Crystal	Case	Method	Remark	Result
underdense amorphous InGaZnO4 of density 5.24 g/cm³	O atom (of a hydroxyl; neighbours Zn at 2.05 Å (which has 5 O), In at 2.15 Å (6 O); H at 0.971 Å; 0.97 Å from the defect) at interstitial H (charge -1; as a hydroxyl; nearest metals Zn at 2.7 Å, In at 2.7 Å, Ga at 3.0 Å, Ga at 3.1 Å and In at 3.2 Å)	LAK on r²SCAN geometries	such values missed their lab check; a learned potential made the glass; metals trap two of the electrons, and in HSE06 such forms are almost never as stable as charge +1; includes a lasting rearrangement of the glass	nuclear quadrupole coupling constant C_Q of ¹⁷O -6.47 MHz; EFG tensor asymmetry 0.30
clean m-HfO2(-111)	one impact of a neutral 35 eV Ar atom, incident along the normal, aimed at a point 0.1 Å from the highest Hf atom, on a line that passes 1.69 Å from O at the top and 0.10 Å from Hf 0.9 Å below the top, slab at 0 K, depths below the host's highest atom, negative above it	r²SCAN molecular dynamics	one trajectory, not a mean	E_k(projectile) at t = 32.7 fs 11.36 eV; E_k(projectile) at t = 40.7 fs 15.21 eV; E_k(projectile) at t = 48.3 fs 15.53 eV; E_k(projectile) at t = 55.8 fs 15.56 eV
methylated a-SiO2 (SiOCH model) with 2.8 Si-CH3 and 1.4 OH per nm²	reaction [C4H9O3P]H* + Ru(EtCp)(dmpd) → [C4H9O3P]Ru(EtCp)* + Hdmpd (Ru(EtCp)(dmpd) = (2,4-dimethylpentadienyl)(ethylcyclopentadienyl)ruthenium) at a full inhibitor layer of butylphosphonic acid (bound by BuPO3H2 + OH* → PC4H10O3* + H2O; 0.7 per nm²), 1.45 nm² supercell	r²SCAN+rVV10	one patch of a glass that a learned potential made; the slab may have a lower form	reacting H-C distance at the transition state 1.56 Å; reacting Ru-O distance at the transition state 2.19 Å; reacting O-H distance at the transition state 1.30 Å; r_TS(Ru–C), shortest of 5 reacting contacts 2.09 Å; TS Ru–C distance (reacting, longest of 5) 4.01 Å
model native oxide of W: a-WO3, 4.1 OH nm⁻²	reaction BuSH → SBu* + H* (by S-H scission; BuSH = butanethiol), A = 1.46 nm², P = 10 Pa	transition-state theory on rev-vdW-DF2//r²SCAN+rVV10	this method missed its lab check on sticking probabilities; one patch of a glass that a learned potential made; with estimated vibrations	log10 of the forward rate constant from the adsorbed state (s⁻¹) at 250 °C 1.8
gaseous BH(NHMe)2⁺	doublet, cation of: bis(methylamino)borane	ωB97X-D3(BJ)	-	E_ZPE 3.340 eV
HfCp(NMe2)3 adsorbed on Si(111), with one CH3 on each top Si atom	molecular adsorption, coverage 0.87 nm⁻²	HSE06-D3//r²SCAN+rVV10	not checked against measurements	adsorption energy E_ads (negative = exothermic) -0.60 eV
polar orthorhombic ZrO2 (space group Pca2_1) with compensating V_O on 1.56% of O sites and Al on 6.25% of cation sites, the dopants filling adjacent cation planes normal to the b axis in turn	unstrained Zr30Al2O63 supercell	GGA-PBEsol	not checked against measurements	orientationally averaged ε_∞ 5.35
TiN(001)/a-SiO2/TiN(001) stack with 1.7 extra O atoms per nm²	O atom (bonded to 2 Si at 1.62 to 1.64 Å with an angle of 142°; 3.5 Å into the amorphous SiO2 from the electrode's outer plane) in a stack	LAK ΔSCF on r²SCAN geometries	atoms' shifts narrowly missed their lab check; one small model of the interface; the shift's zero is unsure by a few tenths of an eV	ΔBE(O 1s) vs. the mean in amorphous SiO2 at 3–5.5 Å from the metal 0.08 eV